Calculated properties

r²SCAN+D3(BJ) run on Ru4Zn2GaGe (P4/mmm), Si substituting for Ge, 1 in 4 finished: average DOS within approximately ±0.4 eV of the Fermi level = 0.954 states/eV per atom
HISS run on FePt3 (P63/mmc) finished: average DOS within approximately ±0.4 eV of the Fermi level = 0.285 states/eV per atom, maximum site-projected spin moment = 3.897 μB; vs experimental value: FePt3 (Cu3Au type, Pm-3m): ordered moment = 3.3 μB (for Fe, 0 K, saturation moment)
PBEsol run on Heusler Co2MnGa (Fm-3m), Ni substituting for Co, 1 in 16 finished: average DOS within approximately ±0.4 eV of the Fermi level = 0.646 states/eV per atom, near-E_F spin polarization = 57.12 %, total spin magnetic moment of the cell = 33.48 μB, maximum site-projected spin moment = 2.712 μB
HSE06 run on Y₈SnSb₃Te₄ (R3̄m) finished: average DOS within approximately ±0.4 eV of the Fermi level = 0.292 states/eV per atom
optPBE-vdW run on La2Ir4InAs3 (P-4m2) finished: average DOS within approximately ±0.4 eV of the Fermi level = 0.525 states/eV per atom
HSE06 run on TiCoNiZn (F4̄3m), neutral point defect V_Zn, supercell of 32 atoms finished: average DOS within approximately ±0.4 eV of the Fermi level = 0.542 states/eV per atom
optPBE-vdW run on V₃Co₇ (C2/m), point defect Ta_V (next to 12 Co), substitution level 1/9 finished: average DOS within approximately ±0.4 eV of the Fermi level = 1.004 states/eV per atom
HISS run on Ni₄CuAl₃ (P4/mmm) finished: average DOS within approximately ±0.4 eV of the Fermi level = 0.293 states/eV per atom
HISS run on Cu2HgSnSe2Te2 (C2), Bi substituting for Se, 1 in 8 finished: average DOS within approximately ±0.4 eV of the Fermi level = 0.102 states/eV per atom
HSE06 run on LaNiGe₃ (I4mm) finished: average DOS within approximately ±0.4 eV of the Fermi level = 0.200 states/eV per atom
vdW-DF-C09 run on Mo₆PtAl (P4̄m2), neutral point defect Mo_Al, supercell of 32 atoms finished: average DOS within approximately ±0.4 eV of the Fermi level = 0.764 states/eV per atom
PBEsol run on Ti10Ga6C (P-31m) finished: average DOS within approximately ±0.4 eV of the Fermi level = 0.922 states/eV per atom
HSE06 run on Sc2AgGa2 (C2/m), Ti substituting for Sc (next to 4 Ag and 6 Ga), 1 in 12 finished: average DOS within approximately ±0.4 eV of the Fermi level = 0.462 states/eV per atom
PBEsol run on SrPtAs₂ (Cmcm) finished: average DOS within approximately ±0.4 eV of the Fermi level = 0.333 states/eV per atom
r2SCAN run on Heusler MnCo₂Si (Fm3̄m), point defect Ta_Co, substitution level 1/16 finished: average DOS within approximately ±0.4 eV of the Fermi level = 0.406 states/eV per atom, total spin magnetic moment of the cell = 37.24 μB, maximum site-projected spin moment = 3.196 μB
HSE12s run on HfZr₂Ti₂N₅ (I4mm) finished: average DOS within approximately ±0.4 eV of the Fermi level = 0.343 states/eV per atom
HSE06 run on V₅Au (Cmmm), point defect Pd_Au, substitution level 1/4 finished: average DOS within approximately ±0.4 eV of the Fermi level = 0.629 states/eV per atom
LDA run on Y4PdGa12 (Im-3m) finished: average DOS within approximately ±0.4 eV of the Fermi level = 0.252 states/eV per atom
MS2 run on Sc₂Ir₃Sn₂ (R3m), neutral point defect Sn_Ir (site 2 of 3), supercell of 28 atoms finished: average DOS within approximately ±0.4 eV of the Fermi level = 0.296 states/eV per atom
mBEEF run on pyrochlore La₂Ir₂O₇, point defect Cl_O (next to 4 La), substitution level 1/28 finished: average DOS within approximately ±0.4 eV of the Fermi level = 0.395 states/eV per atom
r2SCAN run on Sr₄Pt₂Cu₆PbAs₇ (Cm), pair arrangement: intermediate finished: average DOS within approximately ±0.4 eV of the Fermi level = 0.351 states/eV per atom
PBEsol run on hcp Al (P6₃/mmc) finished: average DOS within approximately ±0.4 eV of the Fermi level = 0.424 states/eV per atom
BEEF-vdW run on Cr₅Pt₃ (Cmmm), point defect Au_Pt (next to 8 Cr and 4 Pt), substitution level 1/12 finished: average DOS within approximately ±0.4 eV of the Fermi level = 1.362 states/eV per atom, near-E_F spin polarization = 3.09 %, total spin magnetic moment of the cell = 2.395 μB, maximum site-projected spin moment = 0.161 μB
r2SCAN run on Ca₂PdAu₃Ga₄ (C222), point defect Cd_Au (4-fold site), substitution level 1/9 finished: average DOS within approximately ±0.4 eV of the Fermi level = 0.396 states/eV per atom
r²SCAN+SOC run on In₄Au₃SnBi (P3m1), point defect Cd_In (site 2 of 4), substitution level 1/16 finished: average DOS within approximately ±0.4 eV of the Fermi level = 0.342 states/eV per atom
HSEsol run on MoPt2-type WPt₂, point defect In_Pt, In doping level: 25% finished: average DOS within approximately ±0.4 eV of the Fermi level = 0.458 states/eV per atom
PBEsol run on omega-Ti, point defect Li_Ti (14-fold site), Li doping level: 11.1% finished: average DOS within approximately ±0.4 eV of the Fermi level = 1.148 states/eV per atom
r2SCAN run on Ta₄CuGa (I422) finished: average DOS within approximately ±0.4 eV of the Fermi level = 0.648 states/eV per atom
MS-PBEl run on Ca₄La (R3̄m) finished: average DOS within approximately ±0.4 eV of the Fermi level = 1.233 states/eV per atom
r2SCAN run on Mg₃RhZn₈ (R3m) (remark: doubtful) finished: average DOS within approximately ±0.4 eV of the Fermi level = 0.213 states/eV per atom
PBEsol run on Hf₄NbC₅ (I4/m), point defect Mo_Nb, substitution level 1/4 finished: average DOS within approximately ±0.4 eV of the Fermi level = 0.245 states/eV per atom
r2SCAN run on Sn₅HgSe₆ (C2/m), neutral point defect V_Se (site 1 of 2), supercell of 36 atoms finished: average DOS within approximately ±0.4 eV of the Fermi level = 0.183 states/eV per atom